BEEF-vdW gives V4Rh in C2/m a lowest q = 0 optical phonon frequency ν_opt (minus sign if imaginary) of 138.6 1/cm.